## rhombohedral LiAgPb2I6 (#146)
GGA-PBEsol results
volume per atom: 36 Å^3/atom

## trigonal BaAl2Ge2O8 (#147)
WC results
remark: doubtful: it includes the strain energy of another functional's geometry
heat of formation: -2.4 eV per atom